| Crystal | Symmetry | Method | Result |
|---|---|---|---|
| Bi2FeHf2Pt | I-42d, tetragonal | r2SCAN | effective mass of conduction electrons within the a–b plane 0.15 m_e; electron effective mass along c 0.12 m_e |
| Rb2AgBiF6 | P21/c | r2SCAN | electron mass 14° off the [10−1] direction 0.77 m_e; electron mass 21° off the [101] direction 0.86 m_e; electron effective mass along b 0.95 m_e |
| CdMnO7V2 | C2, monoclinic | r2SCAN+U | electron mass 2° off the [10−1] direction 2.0 m_e; electron mass 21° off the [101] direction 3.6 m_e; electron effective mass along b 7.1 m_e |
| Ba5OP2Se | Cmc21, orthorhombic | r2SCAN+rVV10 | electron effective mass along c 0.27 m_e; electron effective mass along [100] 0.28 m_e; electron effective mass along b 1.5 m_e |